{"compound": "GaAl₃Ir₂Zr₂", "space_group": "Cm", "method": "r2SCAN", "mean distance from Ga to its 12 nearest neighbours [Å]": 2.896, "mean distance from Al to its 12 nearest neighbours [Å]": 2.892}